compound & space group & case & theory & small-strain shear modulus [GPa] \\
\hline
InSb & F-43m & sheared along [-1-12] on (111), cell otherwise free to relax & DFT-r2SCAN & 17.9 \\